Computed values

r2SCAN+U run on Ba7CaLa16Cu4Pt4O40 (P1, #1) finished: atomic volume = 15.5 Å3/atom